First-principles data

tetragonal K4GaBr5 (No. 79), neutral vacant Br site (VBr) (5-fold site), calculated in a cell of 30 atoms
functional: DFT (r2SCAN)
total spin magnetic moment of the cell: 1 μB
largest local magnetic moment (spin contribution): 0.342 μB

trigonal ordered Pb2SnS1.5Te1.5 (No. 156), Li-on-Sn substitution (LiSn) (next to 3 S and 3 Te), 1 out of 6
functional: AM05
remark: doubtful
total spin magnetic moment of the cell: 0.009 μB
largest local magnetic moment (spin contribution): 0.001 μB

moissanite-6H (silicon carbide), Mo-on-Si substitution (MoSi) (site 3 of 3), 1 out of 24
functional: PBEsol+SOC
remark: doubtful: the moment doesn't fit the electron count, so bands are partly filled on this k-mesh
total spin magnetic moment of the cell: 0.929 μB
largest local magnetic moment (spin contribution): 0.680 μB
largest orbital moment magnitude on any atom: 0.019 μB

Ba2LaRuO6 (P-1), As substituting for O (site 3 of 3), 1 in 18
functional: r2SCAN+rVV10
remark: not the ground state
total spin magnetic moment of the cell: 8 μB
largest local magnetic moment (spin contribution): 1.648 μB